Measurements on SiO2 (phase not stated) find an electron affinity of 0.9 eV. Calculations on the (0001) surface of alpha-quartz SiO2 (P3121) (5.5 Å film) with PBE yield an electron affinity χ of 4.87 eV.

Experimentally, the (10-10) surface of ZnO (P63mc) has an electron affinity of 4.6 eV (single crystal, (10-10) face, sputtered and annealed, extrapolated to time zero after annealing, ARUPS). With PBE+D3(BJ), we obtain for the (101̄0) zinc(II) oxide surface (thickness t = 11.4 Å) an electron affinity χ of 4.91 eV.

Calculations on the (100) KAgTe surface (No. 129) (thickness t = 11.8 Å) with PBEsol yield an electron affinity χ of 2.77 eV.

Calculations on the (010) surface of In2Ga3P2As3 (Imm2) (8.1 Å film) with LDA yield an electron affinity χ of 4.22 eV.

Calculations on the (010) surface of In2GaP3 (Imm2) (12.1 Å film) with PBEsol yield an electron affinity χ of 3.95 eV.

Calculations on the (112̄0) ZnSnCTe surface (No. 160) (thickness t = 3.8 Å) with PBEsol yield an electron affinity χ of 3.79 eV.

With PBE, we obtain for the (112̄0) Y₂SSe₂ surface (No. 187) (thickness t = 8.8 Å) an electron affinity χ of 3.31 eV.

With r2SCAN, we obtain for the (112̄0) ordered Mg₀.₅Zn₀.₅Se surface (No. 160) (thickness t = 6.1 Å) an electron affinity χ of 3.20 eV.